First-principles data

Co2RhNi3Mg6 in Immm, #71 by HSE → volume 13.7 Å3/atom
MgCdIn4O8 in F-43m, #216 by r²SCAN → volume 13.4 Å3/atom